* (101)-oriented SrSn2Se3 surface (space group Immm, orthorhombic), SnSe termination above SrSe, from the bulk band edges: r2SCAN+rVV10 E_vac − E_VBM 4.1 eV
* ScAlCO (space group R-3m), (01-12) surface, ending in Al over O, from the bulk band edges: HSE E_vac − E_VBM 3.5 eV